r2SCAN gives I substituting for S in zinc-blende CdS in F-43m (12.5% I doping) a lattice constant a of 6.012 Å, a mean distance from the doped site to its 4 nearest neighbours of 2.994 Å and a change in volume per atom of 6.985 %.
r2SCAN predicts that MnFe2Ni3 in C2/m has a lattice constant a of 8.250 Å, a lattice constant b of 2.581 Å, a lattice constant c of 7.174 Å, a density of 8.140 g/cm³, a mean distance to the nearest neighbour of 2.500 Å and a β of the conventional cell of 113.7 °.
r2SCAN gives Zn substituting for Li (site 2 of 2) in Li3AlGa2O6 in C2/m (1 in 12) a lattice constant a of 5.022 Å, a lattice constant b of 8.697 Å, a lattice constant c of 5.105 Å, a mean distance from the doped site to its 6 nearest neighbours of 2.156 Å and a change in volume per atom of 2.776 %.
PBEsol gives Au substituting for Ni (next to 12 Ni) in Ni13Fe3 in P-6m2 (substitution level 1/39) a lattice constant a of 4.949 Å, a lattice constant c of 8.066 Å, a mean distance from the doped site to its 12 nearest neighbours of 2.546 Å and a change in volume per atom of 1.395 %.
r2SCAN gives Pb substituting for In (site 1 of 2) in In4Al3N7 in I-4m2 (12.5% Pb) a lattice constant a of 3.342 Å, a lattice constant c of 33.54 Å, a mean distance from the doped site to its 4 nearest neighbours of 2.256 Å and a change in volume per atom of 1.697 %.
r2SCAN+D3(BJ) predicts that Te substituting for Cl (site 6 of 6) in AlICl6 in P2_1 (substitution level 1/24) has a lattice constant a of 6.104 Å, a lattice constant b of 11.07 Å, a lattice constant c of 7.053 Å, a mean distance from the doped site to its nearest neighbour of 2.613 Å and a change in volume per atom of 2.191 %.
r2SCAN gives Sn substituting for Cu in stannite HgCu2SiTe4 (substitution level 1/8) a lattice constant a of 6.296 Å, a lattice constant c of 11.85 Å, a mean distance from the doped site to its 4 nearest neighbours of 3.027 Å and a change in volume per atom of 4.808 %.
HSE06 predicts that SnPb4SeTe4 in I4mm has a lattice constant a of 4.546 Å, a lattice constant c of 32.31 Å, a density of 7.644 g/cm³, a mean distance to the nearest neighbour of 3.080 Å and a shortest distance between two atoms of 2.832 Å.